First-principles data

DFT-r2SCAN gives the C54 TiSi2(001) / 7 atomic planes of N-terminated rock-salt TiN(111) / C54 TiSi2(001) junction (bottom to top, 3:7:3 surface-cell matching, strain up to 3%, close-packed rows rotated by 18° then 18° from one crystal to the next, a < b < c) (remark: an idealized interface) an area-normalized net Bader charge of the bottom TiSi$_2$ slab of 10.5 e/nm², a TiN net Bader charge per unit interface area of -20.9 e/nm² and a net Bader charge per area of the upper TiSi$_2$ of 10.5 e/nm².